Q: What does B3LYP-D4/C-PCM give for the aqueous cleavage of the Zn-O bond of Zn(OH)(H2O)2-OZn(OH)(H2O)2 (a cluster model of an oxide of In, Ga, Zn or Sn, such as IGZO or ITO) by HO2⁻ (keeping its O-O bond) (3 further explicit waters, etchant at 1 mol/L, a path on which the metal first binds the new group) (remark: this method missed its lab check; the metal has fewer neighbors than in many solids, so may react far more easily than its film; the metal may hold too few waters; ωB97M-V's barriers on metals are below measured ones; forms with a further bridge, which can be much lower, were left out)?
A: The Gibbs energy rise at 25 °C (between the two points that set ωB97M-V's barrier) is 25.9 kJ/mol.

Task: estimate the B3LYP-D4/C-PCM result for the wet-etch step in which HF in water breaks the Ge-Si bond of the SiGe cluster model Ge(SiH₃)₂F-SiH₃ (3 further explicit waters, etchant at 1 mol/L, associative path) (remark: this method missed its lab check; ωB97M-V's barriers for Ge and SiGe are far above those from measured etch rates).
Answer: Gibbs energy rise at 25 °C (between the two points that set ωB97M-V's barrier) 169.8 kJ/mol

Task: estimate the B3LYP-D4/C-PCM result for the reaction of PO(OH)₂-OSi(OH)₃ (phosphosilicate glass model cluster) with HF in water to break the P–O bond (3 further explicit waters, etchant at 1 mol/L, associative path) (remark: this method missed its lab check).
Answer: Gibbs energy rise at 25 °C (between the two points that set ωB97M-V's barrier) 128.6 kJ/mol

Task: estimate the B3LYP-D4/C-PCM result for Si-N bond breaking by H2O (aqueous, Si3N4 cluster model Si(NHSiH₃)F₂-NHSiH₃) (3 further explicit waters, in pure water, associative path) (remark: this method missed its lab check; ωB97M-V's Si-N barriers are far below those from measured etch rates).
Answer: Gibbs energy rise at 25 °C (between the two points that set ωB97M-V's barrier) 36.0 kJ/mol

Task: estimate the B3LYP-D4/C-PCM result for the aqueous cleavage of the Si-O bond of Si(OSiH3)(OH)2-OSiH3 (a cluster model of SiO2) by HF with HCl (3 further explicit waters, etchant at 1 mol/L, its parts already together, associative path) (remark: this method missed its lab check).
Answer: Gibbs energy rise at 25 °C (between the two points that set ωB97M-V's barrier) 67.0 kJ/mol

Q: What does B3LYP-D4/C-PCM give for the breaking of the Mo-O bond in a cluster model of MoO₃, MoO₂(OH)-OMoO₂OH, by aqueous H₂O₂ along a pathway that preserves the latter's O-O bond (3 further explicit waters, etchant at 1 mol/L, a path on which the metal first binds the new group) (remark: this method missed its lab check; the metal has fewer neighbors than in many solids, so may react far more easily than its film; the metal may hold too few waters; ωB97M-V's barriers on metals are below measured ones; forms with a further bridge, which can be much lower, were left out)?
A: The Gibbs energy rise at 25 °C (between the two points that set ωB97M-V's barrier) is 30.0 kJ/mol.

Q: What does B3LYP-D4/C-PCM give for the aqueous cleavage of the Ga-N bond of GaCl2(H2O)-NH2 (a cluster model of GaN) by water (3 further explicit waters, in pure water, hydrolysis) (remark: this method missed its lab check; the metal has fewer neighbors than in many solids, so may react far more easily than its film; the metal may hold too few waters; ωB97M-V's barriers on metals are below measured ones)?
A: The Gibbs energy rise at 25 °C (between the two points that set ωB97M-V's barrier) is 48.8 kJ/mol.

Q: What does B3LYP-D4/C-PCM give for Ga–N bond cleavage in Ga(OH)₂(H₂O)-NHGa(OH)₂(H₂O) (GaN cluster model) by HF₂⁻ and NH₄⁺ in aqueous solution (3 further explicit waters, etchant at 1 mol/L, its parts already together, a path on which the metal first binds the new group) (remark: this method missed its lab check; the metal has fewer neighbors than in many solids, so may react far more easily than its film; the metal may hold too few waters; ωB97M-V's barriers on metals are below measured ones; forms with a further bridge, which can be much lower, were left out)?
A: The Gibbs energy rise at 25 °C (between the two points that set ωB97M-V's barrier) is 55.3 kJ/mol.

Q: What does B3LYP-D4/C-PCM give for the aqueous cleavage of the Si-F bond of Si(SiH3)3-F (a cluster model of silicon after a halogen's etch) by H3PO4 (3 further explicit waters, etchant at 1 mol/L, associative path) (remark: this method missed its lab check)?
A: The Gibbs energy rise at 25 °C (between the two points that set ωB97M-V's barrier) is 67.7 kJ/mol.

Q: What does B3LYP-D4/C-PCM give for the wet-etch step in which NH₃ in water breaks the Sn-O bond of the SnO₂ cluster model Sn(OH)₃-OSn(OH)₃ (3 further explicit waters, etchant at 1 mol/L, a path on which the metal first binds the new group) (remark: this method missed its lab check; the metal has fewer neighbors than in many solids, so may react far more easily than its film; the metal may hold too few waters; ωB97M-V's barriers on metals are below measured ones; forms with a further bridge, which can be much lower, were left out)?
A: The Gibbs energy rise at 25 °C (between the two points that set ωB97M-V's barrier) is 53.7 kJ/mol.

Q: What does B3LYP-D4/C-PCM give for the Si(NH₂)₂F-NHSiH₃ + HF reaction in water (Si–N bond breaking, silicon nitride cluster model) (1 further explicit water, etchant at 1 mol/L, associative path) (remark: this method missed its lab check; probably overstates the barrier, as another protonated group would leave first; ωB97M-V's Si-N barriers are far below those from measured etch rates)?
A: The Gibbs energy rise at 25 °C (between the two points that set ωB97M-V's barrier) is 73.1 kJ/mol.

Task: estimate the B3LYP-D4/C-PCM result for the aqueous cleavage of the Nb-O bond of NbO(OH)2-ONbO(OH)2 (a cluster model of Nb2O5) by F⁻ (3 further explicit waters, etchant at 1 mol/L, a path on which the metal first binds the new group) (remark: this method missed its lab check; the metal has fewer neighbors than in many solids, so may react far more easily than its film; the metal may hold too few waters; ωB97M-V's barriers on metals are below measured ones; forms with a further bridge, which can be much lower, were left out).
Answer: Gibbs energy rise at 25 °C (between the two points that set ωB97M-V's barrier) 49.8 kJ/mol

Task: estimate the B3LYP-D4/C-PCM result for H₃O⁺-assisted hydrolysis of WO₂(OH)–OWO₂OH (a cluster mimicking WO₃) at the W–O bond in water (3 further explicit waters, etchant at 1 mol/L, hydrolysis) (remark: this method missed its lab check; probably too high, as the hydronium must stay beside the bond; the metal has fewer neighbors than in many solids, so may react far more easily than its film; the metal may hold too few waters; ωB97M-V's barriers on metals are below measured ones; forms with a further bridge, which can be much lower, were left out).
Answer: Gibbs energy rise at 25 °C (between the two points that set ωB97M-V's barrier) 48.9 kJ/mol

Q: What does B3LYP-D4/C-PCM give for the aqueous cleavage of the Ge-Ge bond of GeH2(GeH3)-GeH3 (a cluster model of germanium) by two HF (3 further explicit waters, etchant at 1 mol/L, its parts already together, direct path with no adduct) (remark: this method missed its lab check; ωB97M-V's barriers for Ge and SiGe are far above those from measured etch rates)?
A: The Gibbs energy rise at 25 °C (between the two points that set ωB97M-V's barrier) is 171.7 kJ/mol.

Task: estimate the B3LYP-D4/C-PCM result for the aqueous oxidation of the Si-Si bond of SiH(SiH3)2-SiH3 (a cluster model of silicon) by peracetic acid (3 further explicit waters, etchant at 1 mol/L, one-step oxidation) (remark: this method missed its lab check).
Answer: Gibbs energy rise at 25 °C (between the two points that set ωB97M-V's barrier) 103.3 kJ/mol

Task: estimate the B3LYP-D4/C-PCM result for the aqueous cleavage of the Si-Cl bond of SiH(SiH3)2-Cl (a cluster model of silicon after a halogen's etch) by OH⁻ (3 further explicit waters, etchant at 1 mol/L, direct path with no adduct) (remark: this method missed its lab check; rough, as its top isn't a saddle).
Answer: Gibbs energy rise at 25 °C (between the two points that set ωB97M-V's barrier) 41.5 kJ/mol

Q: What does B3LYP-D4/C-PCM give for F⁻-mediated splitting of Ge(OH)₂F-OGe(OH)₃ (GeO₂ model cluster) at its Ge–O bond under aqueous conditions (3 further explicit waters, etchant at 1 mol/L, associative path) (remark: this method missed its lab check)?
A: The Gibbs energy rise at 25 °C (between the two points that set ωB97M-V's barrier) is 55.5 kJ/mol.

Task: estimate the B3LYP-D4/C-PCM result for the aqueous cleavage of the Si-O bond of Si(OSiH3)2F-OSiH3 (a cluster model of SiO2) by HF with acetic acid (3 further explicit waters, etchant at 1 mol/L, its parts already together, associative path) (remark: this method missed its lab check).
Answer: Gibbs energy rise at 25 °C (between the two points that set ωB97M-V's barrier) 53.7 kJ/mol

Task: estimate the B3LYP-D4/C-PCM result for the reaction of the OH⁻ anion with WO₂(OH)–OWO₂OH (model compound for WO₃) that cleaves the W–O linkage in water (no further explicit waters, etchant at 1 mol/L, hydrolysis) (remark: this method missed its lab check; the metal has fewer neighbors than in many solids, so may react far more easily than its film; the metal may hold too few waters; with so few waters the separated reactants lie too high, so the etchant seems too reactive; ωB97M-V's barriers on metals are below measured ones; forms with a further bridge, which can be much lower, were left out).
Answer: Gibbs energy rise at 25 °C (between the two points that set ωB97M-V's barrier) 28.8 kJ/mol

Q: What does B3LYP-D4/C-PCM give for Ti–O scission by 2 HF(aq) in the Ti(OH)₃-OTi(OH)₃ cluster representing TiO₂ (3 further explicit waters, etchant at 1 mol/L, its parts already together, a path on which the metal first binds the new group) (remark: this method missed its lab check; the metal has fewer neighbors than in many solids, so may react far more easily than its film; the metal may hold too few waters; ωB97M-V's barriers on metals are below measured ones; forms with a further bridge, which can be much lower, were left out)?
A: The Gibbs energy rise at 25 °C (between the two points that set ωB97M-V's barrier) is 34.1 kJ/mol.

Task: estimate the B3LYP-D4/C-PCM result for the scission of the B–O bond in the borosilicate glass model cluster B(OH)₂-OSi(OH)₃ by aqueous H₂PO₄⁻ (3 further explicit waters, etchant at 1 mol/L, associative path) (remark: this method missed its lab check).
Answer: Gibbs energy rise at 25 °C (between the two points that set ωB97M-V's barrier) 42.0 kJ/mol

Task: estimate the B3LYP-D4/C-PCM result for the wet-etch step in which H₃PO₄ in water breaks the Ga-Sb bond of the GaSb cluster model GaCl₂(H₂O)-SbH₂ (3 further explicit waters, etchant at 1 mol/L, direct path with no adduct) (remark: this method missed its lab check; a lower path may exist; the metal has fewer neighbors than in many solids, so may react far more easily than its film; the metal may hold too few waters; ωB97M-V's barriers on metals are below measured ones).
Answer: Gibbs energy rise at 25 °C (between the two points that set ωB97M-V's barrier) 121.5 kJ/mol

Q: What does B3LYP-D4/C-PCM give for the aqueous cleavage of the Hf-O bond of Hf(OH)3-OZr(OH)3 (a cluster model of doped or mixed HfO2) by HCl (3 further explicit waters, etchant at 1 mol/L, its parts already together, a path on which the metal first binds the new group) (remark: this method missed its lab check; the metal has fewer neighbors than in many solids, so may react far more easily than its film; the metal may hold too few waters; ωB97M-V's barriers on metals are below measured ones; forms with a further bridge, which can be much lower, were left out)?
A: The Gibbs energy rise at 25 °C (between the two points that set ωB97M-V's barrier) is 59.2 kJ/mol.

Task: estimate the B3LYP-D4/C-PCM result for the splitting of the Si–O linkage of Si(NH₂)₃-OSiH₃ (a molecular model of silicon oxynitride) by the OH⁻ anion in aqueous media (3 further explicit waters, etchant at 1 mol/L, associative path) (remark: this method missed its lab check).
Answer: Gibbs energy rise at 25 °C (between the two points that set ωB97M-V's barrier) 71.8 kJ/mol